Task: estimate the HISS result for an N vacancy near the interface of SiO<sub>2</sub> on Si<sub>3</sub>N<sub>4</sub> (within a-Si<sub>3</sub>N<sub>4</sub>, 1.1 Å beyond interface 2, first shell of 3 Si) (remark: one site in one model; the defect moves or rebonds away from this site; the same calculation in HSE06 missed its lab check).
Answer: defect level (+1/0) above E<sub>V</sub> of a-Si<sub>3</sub>N<sub>4</sub> 2.79 eV and defect level (0/-1) above E<sub>V</sub> of a-Si<sub>3</sub>N<sub>4</sub> 3.32 eV